Simulation summary

Within r²SCAN, Sr deposited on GaSb(110) is found to have an interface energy of -2.63 J/m².
Within r²SCAN, OsO2 deposited on ZnO(0001) is found to have an interface energy of 0.68 J/m².
Within r²SCAN+rVV10, AlB2-type ThNi2(10-11) deposited on tetragonal MgF2(100) (remark: this method failed a lab check: work of separation) is found to have a work of separation of 0.63 J/m².
Within r²SCAN+rVV10 with HSE06 band edges, a cubic BeS(110)/cubic CdSe(110) junction is found to have a valence offset (film less substrate) of -0.84 eV and a conduction offset (film less substrate) of 1.84 eV.
PdCu3 deposited on InAlAs2(001) was studied in r²SCAN with HSE06 band edges (remark: this method failed its lab check), where its electron barrier equals 0.74 eV and its hole barrier equals 0.62 eV.
Within r²SCAN+rVV10 with HSE06 band edges, orthorhombic CuSe2(010) on top of monoclinic BiS2(110) (remark: this method failed a lab check: a barrier's change between two metals on one substrate) is found to have a hole barrier of 0.42 eV.
amorphous Ta0.6Al0.4O2.1 on Si was studied in r²SCAN with hybrid band edges (remark: a learned potential made the glass; this method failed its lab check), where its electron barrier equals 0.922 eV and its hole barrier equals 4.327 eV.
a TiN(001) coating on ZnTiO3(0001) (ilmenite type) was studied in r²SCAN+rVV10, where its spacing equals 2.08 Å.
Within r²SCAN with HSE06 band edges, TiSi deposited on β-Ga2O3(001) (remark: this method failed its lab check) is found to have an electron barrier of 0.01 eV and a hole barrier of 4.17 eV.
TiGe2 deposited on CdSe(000-1) was studied in r²SCAN, where its interface energy equals 0.55 J/m².
Within r²SCAN+rVV10, an In(101) coating on GaN(11−20) (wurtzite type) is found to have a spacing of 2.26 Å.
tetragonal CuInSe2(110) deposited on tetragonal InGaAs2(112) [zincblende (110)], coincidence cell 2 was studied in r²SCAN+rVV10, where its work of separation equals 1.25 J/m², its shortest distance across equals 2.35 Å and its interface dipole equals 0.17 eV.